At the r²SCAN level, Pca2₁ ZrO₂ with 6.25% Ti on the cation sites (clamped to the polar phase's (001) plane at -3% biaxial strain, in its own lowest orientation, one quasi-random Zr30Ti2O64 cell) (remark: not checked against measurements) shows an energy above the polar Pca2_1 film of -53.1 meV per formula unit.

At the HSE06 on r2SCAN+rVV10 geometries level, Al-doped polar orthorhombic Hf₀.₅Zr₀.₅O₂ (Pca2₁) with Al on 6.25% of cation sites and charge-compensating vacancies on 1.56% of O sites (clamped to the polar phase's (001) plane at -1% biaxial strain, in its own lowest orientation, one quasi-random Hf15Zr15Al2O63 cell) (remark: not checked against measurements) shows an energy above the polar Pca2_1 film of 0.0 meV per formula unit.

According to PBEsol, magnesium-doped HfO₂, antipolar orthorhombic phase (Pbca), 3.12% of cation sites doped, 1.56% of oxygen sites vacant as compensation (clamped to the polar phase's (001) plane at +1% biaxial strain, in its own lowest orientation, one quasi-random Hf31MgO63 cell) (remark: not checked against measurements) has an energy above the polar Pca2_1 film of -17.6 meV per formula unit.

At the LDA level, La-doped polar orthorhombic Hf₀.₅Zr₀.₅O₂ (Pca2₁) with La on 6.25% of cation sites and charge-compensating vacancies on 1.56% of O sites (clamped to the polar phase's (001) plane at -2% biaxial strain, in its own lowest orientation, one quasi-random Hf15Zr15La2O63 cell) (remark: not checked against measurements) shows an energy above the polar Pca2_1 film of -23.5 meV per formula unit.

At the PBEsol level, polar orthorhombic (Pca21) HfO2 with Ce on 6.25% of the cation sites (clamped to the polar phase's (111) plane at 0% biaxial strain, in its own lowest orientation, one quasi-random Hf30Ce2O64 cell) (remark: not checked against measurements) shows an energy above the polar Pca2_1 film of 0.0 meV per formula unit.

According to HSE06 on r2SCAN+rVV10 geometries, Mg-doped polar orthorhombic ZrO₂ (Pca2₁) with Mg on 3.12% of cation sites and charge-compensating vacancies on 1.56% of O sites (clamped to the polar phase's (111) plane at +3% biaxial strain, in its own lowest orientation, one quasi-random Zr31MgO63 cell) (remark: not checked against measurements; the polar phase is strongly distorted; the best-oriented polar phase is strongly distorted) has an energy above the polar Pca2_1 film of 0.0 meV per formula unit.

At the r2SCAN+rVV10 level, non-polar orthorhombic (Pbcn) Hf0.5Zr0.5O2 (clamped to the polar phase's (111) plane at +3% biaxial strain, in its own lowest orientation, one quasi-random Hf16Zr16O64 cell) (remark: not checked against measurements) shows an energy above the polar Pca2_1 film of 44.6 meV per formula unit.

According to PBEsol, antipolar orthorhombic (Pbca) HfO2 with Ca on 3.12% of the cation sites and compensating vacancies on 1.56% of the O sites (clamped to the polar phase's (111) plane at -1% biaxial strain, in its own lowest orientation, one quasi-random Hf31CaO63 cell) (remark: not checked against measurements) has an energy above the polar Pca2_1 film of -17.9 meV per formula unit.

At the LDA level, Ba-doped polar orthorhombic HfO₂ (Pca2₁) with Ba on 3.12% of cation sites and charge-compensating vacancies on 1.56% of O sites (clamped to the polar phase's (001) plane at +1% biaxial strain, in its own lowest orientation, one quasi-random Hf31BaO63 cell) (remark: not checked against measurements) shows an energy above the polar Pca2_1 film of -5.7 meV per formula unit.

At the r²SCAN level, Pca2₁ ZrO₂ with Y on 6.25% and Ta on 6.25% of the cation sites (clamped to the polar phase's (001) plane at 0% biaxial strain, in its own lowest orientation, one quasi-random Zr28Y2Ta2O64 cell) (remark: not checked against measurements) shows an energy above the polar Pca2_1 film of 0.0 meV per formula unit.

At the PBEsol level, monoclinic (P21/c) ZrO2 with Sc on 6.25% of the cation sites and compensating vacancies on 1.56% of the O sites (clamped to the polar phase's (001) plane at +3% biaxial strain, in its own lowest orientation, one quasi-random Zr30Sc2O63 cell) (remark: not checked against measurements) shows an energy above the polar Pca2_1 film of -113.3 meV per formula unit.

At the LDA level, Pca2₁ Hf₀.₅Zr₀.₅O₂ with 6.25% Ge on the cation sites (clamped to the polar phase's (111) plane at +1% biaxial strain, in its own lowest orientation, one quasi-random Hf15Zr15Ge2O64 cell) (remark: not checked against measurements) shows an energy above the polar Pca2_1 film of 0.0 meV per formula unit.

According to r²SCAN, the tetragonal (P42/nmc) phase of ZrO₂ doped with Al on 6.25% of cation sites, with 1.56% of the O sites vacant for charge compensation (clamped to the polar phase's (001) plane at +1% biaxial strain, in its own lowest orientation, one quasi-random Zr30Al2O63 cell) (remark: the same calculation in r2SCAN+rVV10 missed its lab check; the tetragonal cell is distorted, and is tetragonal only on average) has an energy above the polar Pca2_1 film of -27.2 meV per formula unit.

At the r²SCAN level, gadolinium-doped ZrO₂, antipolar orthorhombic phase (Pbca), 6.25% of cation sites doped, 1.56% of oxygen sites vacant as compensation (clamped to the polar phase's (001) plane at +2% biaxial strain, in its own lowest orientation, one quasi-random Zr30Gd2O63 cell) (remark: not checked against measurements) shows an energy above the polar Pca2_1 film of -11.6 meV per formula unit.

At the HSE06 on r2SCAN+rVV10 geometries level, antipolar o-ZrO₂ (Pbca) with Si substituted at 6.25% of the cation sites (clamped to the polar phase's (111) plane at +1% biaxial strain, in its own lowest orientation, one quasi-random Zr30Si2O64 cell) (remark: not checked against measurements; the polar phase is strongly distorted) shows an energy above the polar Pca2_1 film of 53.7 meV per formula unit.

According to PBEsol, calcium-doped Hf₀.₅Zr₀.₅O₂, antipolar orthorhombic phase (Pbca), 3.12% of cation sites doped, 1.56% of oxygen sites vacant as compensation (clamped to the polar phase's (001) plane at +2% biaxial strain, in its own lowest orientation, one quasi-random Zr16Hf15CaO63 cell) (remark: not checked against measurements) has an energy above the polar Pca2_1 film of -23.7 meV per formula unit.